Within PBEsol on HSE06 geometries, the mean line of the regular Si atoms inside the Si in a stack of nitrided SiO2 film on the Si(110) substrate (remark: one small model of the interface; the frozen core made Si's shifts 12% too large in test molecules) is found to have a spread (standard deviation) of initial-state 2p core-level shifts among silicon atoms of 0.04 eV.